DFT results

At the derived from the RPA on formation and cohesion (on r2SCAN's orbitals) level, Tl$_{8}$Pb (I4/mmm) shows a formation energy of a compound per Tl atom by the RPA of 0.04 eV.